Task: estimate the r2SCAN result for Mg substituting for Ti (6-fold site) in TiO in P-62m (1 in 18).
Answer: lattice parameter a 4.990 Å, unit-cell edge length c 2.857 Å, mean distance between the dopant and its 6 nearest neighbours 2.094 Å and ΔV/V (per-atom volumes) 0.091 %